Q: What does DFT (PBEsol) give for Ba4Mg4Pb3Ge (I4mm)?
A: The enthalpy of formation is -0.54 eV/atom.

Q: What does DFT (r2SCAN) give for Al₃FeTi₂(10-10) (P6₃/mmc) (13.1 Å film) (remark: doubtful)?
A: The WF is 4.04 eV.

Q: What does r²SCAN+SOC give for TiGe (Cmcm) (remark: doubtful: it includes the strain energy of another functional's geometry)?
A: The enthalpy of formation is -0.63 eV/atom.

Task: estimate the DFT (PBEsol) result for TaZrN₃(100) (Pnma) (11.4 Å film).
Answer: E_vac − E_VBM 5.56 eV